Simulation summary

With rev-vdW-DF2, we obtain for Zr2ReTe6 [C2/m] (remark: doubtful) a spin polarization near the Fermi level of -9.02 % and a maximum local spin moment of 0.759 μB.
With r²SCAN+SOC, we obtain for Cu3S2Se [R3m] a mean atomic volume of 18.1 Å³/atom.
With PBEsol, we obtain for NiVO4 [P2/c] (at 3 GPa) a mean atomic volume of 9.0 Å³/atom.
Calculations on Co2SiGe [P21] (cell parameters taken from Ru2SiGe) with PBEsol yield an electronic DOS in a window of about ±0.2 eV centered on the Fermi energy of 0.632 states/eV per atom, a VRH shear modulus G of 45.58 GPa, a Young's modulus (Voigt–Reuss–Hill average) of 100.0 GPa, a Poisson's ratio (Hill) of 0.097, an isotropic aggregate VP of 3.898 km/s and a vt (polycrystal) of 2.603 km/s.
Calculations on BaIr2Tl5 [Immm] with vdW-DF2 yield a calculated band-gap energy of 0.00 eV.
Calculations on UPtGa [P-62m] with HSE06 yield an enthalpy of formation of -1.12 eV per atom.
With r2SCAN, we obtain for RuNb3CrN5 [Imm2] a mean atomic volume of 10.3 Å³/atom.
Calculations on Ru3CoAl4 [I4/mmm] (+1.5% biaxial (110) strain at constant perpendicular cell length) with PBEsol yield an electronic DOS in a window of about ±0.2 eV centered on the Fermi energy of 0.697 states/eV per atom, an energy difference ΔE with respect to the unstrained lattice of 8.178 meV atom⁻¹ and a ⟨σ∥⟩ (tension positive) of 6.807 GPa.
With AM05, we obtain for W3GaC2 [P63/mmc] (at 4 GPa) a mean atomic volume of 12.0 Å³/atom.
With HSE06+BSE, we obtain for Ruddlesden-Popper Ba2SnO4 [I4/mmm] ([110] axis strained uniaxially by +2%) a reflectance at 589 nm of 13.13 % and a RI at 589 nm of 2.137.
Calculations on C10H10Cl4N2Pt [C2/m] with HSE06+D3(BJ) yield a me* of 2.43 mₑ.
With r2SCAN, we obtain for CdSnAs2 [Cm] (cell parameters taken from HgSnAs2) a ⟨dNN⟩ of 2.612 angstrom and a mean distance d_avg of the 4 nearest atoms from the Cd site of 2.634 angstrom.